DFT results

trigonal AgCuCl<sub>2</sub> in P3m1, no. 156, (0001) in-plane biaxial strain of +3.6% by PBE -> mean electron mass 0.22 m_e
orthorhombic Mg<sub>2</sub>Zn<sub>3</sub>O<sub>5</sub> in Imm2, no. 44, (001) in-plane biaxial strain of -0.5% by PBEsol -> mean electron mass 0.24 m_e
tetragonal perovskite BaTiO<sub>3</sub> by rev-vdW-DF2 -> mean electron mass 0.62 m_e; vs expt.: electron mass = 6.5 m_e (n-type)
CsAgCl2 in Cmcm by optB88-vdW -> mean electron mass 0.39 m_e
cubic SrSe in Fm-3m, no. 225, +1.2% [001]/[110] shear strain by LDA (remark: doubtful) -> mean electron mass 0.36 m_e
orthorhombic BaSrTi<sub>2</sub>O<sub>6</sub> in Amm2, no. 38 by PBE -> mean electron mass 0.76 m_e
rhombohedral HfSiC<sub>2</sub> in R3m, no. 160, +1% uniaxial strain parallel to [1-100] by PBEsol (remark: doubtful) -> mean electron mass 0.46 m_e
monoclinic Li<sub>6</sub>Hf<sub>2</sub>O<sub>7</sub> in C2/c, no. 15, (001) in-plane biaxial strain of +1.5% by PBE -> mean electron mass 0.83 m_e